Simulation summary

According to PET-OMat-S (machine-learned potential), Ni8In3AuZn4 (Immm) (remark: doubtful: the cell and its end members may not have kept one structure) has a mixing energy relative to Ni2AuZn and Ni2InZn in the I4/mmm structure of -4.302 meV/atom.
According to DFT-PBEsol, Ni8InAu3Zn4 (Immm) (remark: doubtful: the cell and its end members may not have kept one structure) has a mixing energy relative to Ni2AuZn and Ni2InZn in the I4/mmm structure of -7.419 meV/atom.